harmonic transition-state theory on optB88-vdW//rev-vdW-DF2 run on reaction Mo((CH3)3CN)2(N(CH3)2)2* → Mo((CH3)3CN)2(N(CH3)2)* + N(CH3)2* on Mo(110) precovered with 3.4 C2H5 per nm², 1.75 nm² surface supercell (remark: the same calculation in rev-vdW-DF2 missed its lab check on clean surfaces' barriers; the barrier may be too high, as the path starts above the reactants' lowest state; may be too fast, as any rise to the separated fragments isn't counted) finished: log10 γ (reaction probability per gas-phase collision with the surface, no blocking by the layer, 300 °C) = 0.0
harmonic transition-state theory on rev-vdW-DF2 run on reaction Rh(cod)(Cp)* → Rh(cyclo[CH2CH2CHCHCH2CHCHCH])(Cp)* + H* on Rh(111) precovered with 5.1 O per nm², 1.57 nm² cell, cod: 1,5-cyclooctadiene (remark: this method missed its lab check on clean surfaces' barriers; any barrier to entering the layer is left out; may be too fast, as any rise to the separated fragments isn't counted) finished: log10 γ (reaction probability per gas-phase collision with the surface, no blocking by the layer, 300 °C) = 0.0
harmonic transition-state theory on RPBE//rev-vdW-DF2 run on reaction Ru(CH2CHCHCH2)(PhEt)* → Ru(CH2CHCHCH2)* + PhEt* on Ru(0001) precovered with 3.8 NH per nm², 1.59 nm² cell, PhEt: ethylbenzene (remark: may be too fast, as any rise to the separated fragments isn't counted) finished: log10 γ (reaction probability per gas-phase collision with the surface, no blocking by the layer, 300 °C) = -14.4
harmonic transition-state theory on r²SCAN+rVV10//rev-vdW-DF2 run on reaction HCl* → Cl* + H* on Si-terminated tetragonal MoSi2(112) precovered with 8.1 Cl per nm², 1.24 nm² surface supercell (remark: the same calculation in rev-vdW-DF2 missed its lab check on clean surfaces' barriers; the layer has a lower arrangement that the search missed; the surface itself rearranges; counts from the reactant's rearranged layer; the top may be too high, as its layer is in a higher form than the reactant's; may include a further rebuilding of the surface) finished: log10 γ (reaction probability per gas-phase collision with the surface, no blocking by the layer, 300 °C) = -6.7